{"formula": "TiZrAs2", "sg": "P-3m1, trigonal", "case": "(11-20) surface plane, 5.5 Å thick layer", "xc": "DFT-PBEsol", "calculated E_gap [eV]": 0.00}
{"formula": "SrAg2S2", "sg": "P-3m1", "xc": "DFT-HSE06", "calculated E_gap [eV]": 1.83}
{"formula": "NiAs-type IrSb", "case": "(11-20) surface plane, 10.0 Å thick layer", "xc": "DFT-HSE06", "calculated E_gap [eV]": 0.00}
{"formula": "Mg4Co", "sg": "Pm-3m, cubic", "xc": "mBEEF", "calculated E_gap [eV]": 0.00}
{"formula": "Ti5GeSb2", "sg": "I4/mcm, tetragonal", "case": "(1 0 1) surface plane, 11.5 Å thick layer", "xc": "DFT-HSE06", "calculated E_gap [eV]": 0.00}
{"formula": "PtNi2Cu3", "sg": "Cm", "case": "(010) surface, 5.2 Å film", "xc": "vdW-DF-C09", "calculated E_gap [eV]": 0.00}
{"formula": "KTlI2", "sg": "C2/m", "xc": "DFT-HSE06", "calculated E_gap [eV]": 3.83}
{"formula": "SnAuCu", "sg": "I4/mmm, tetragonal", "case": "(1 0 0) surface plane, 8.2 Å thick layer", "xc": "DFT-HSE06", "calculated E_gap [eV]": 0.00}
{"formula": "Zn2PtZr", "sg": "F-43m, cubic", "xc": "DFT-HSE06", "calculated E_gap [eV]": 0.00}
{"formula": "Ca2Pd3Sb2", "sg": "C2/m", "case": "(100) surface, 14.9 Å film", "xc": "optB88-vdW", "calculated E_gap [eV]": 0.00}
{"formula": "Cd2MgS2Se", "sg": "Imm2, orthorhombic", "case": "(1 0 0) surface plane, 10.4 Å thick layer", "xc": "HISS", "calculated E_gap [eV]": 3.28}
{"formula": "RuIr3", "sg": "Fmmm, orthorhombic", "xc": "DFT-r2SCAN", "calculated E_gap [eV]": 0.00}
{"formula": "NbMo2TiTe8", "sg": "Pmm2, orthorhombic", "xc": "optB88-vdW", "calculated E_gap [eV]": 0.00}
{"formula": "AuCu7", "sg": "P-6m2, hexagonal", "xc": "DFT-PBEsol", "calculated E_gap [eV]": 0.00}
{"formula": "TiHfGe", "sg": "I4/mmm, tetragonal", "case": "(0 0 1) surface plane, 22.1 Å thick layer", "xc": "DFT-PBEsol", "calculated E_gap [eV]": 0.00}
{"formula": "HfNb2Mo8", "sg": "C2/m", "case": "(110) surface, 9.3 Å film", "xc": "vdW-DF3-opt1", "calculated E_gap [eV]": 0.00}